Calculated properties

binary-encounter-Bethe (BEB) theory on Hartree-Fock orbitals with an ωB97M-V threshold gives gaseous CdH2 (name: cadmium dihydride) (remark: not checked against measurements) a total electron-impact ionization cross section at 100 eV of 4.98 Å², a total electron-impact ionization cross section at 200 eV of 4.12 Å², a total electron-impact ionization cross section at 500 eV of 2.57 Å² and a total electron-impact ionization cross section at 1000 eV of 1.61 Å².
B2GP-PLYP-D3(BJ)//ωB97X-D3(BJ) gives dissociative ionisation of gas-phase (COF)2 by electron impact, giving FCO⁺, neutral FCO and 2 outgoing electrons (parent molecule: oxalyl fluoride) (remark: this method's mean absolute error is over its lab check's limit) a 0 K thermochemical limit for the reaction of 12.88 eV.